[DFT-r2SCAN] Rb2RuBr2F4 (No. 2): cell volume per atom = 24 Å3/atom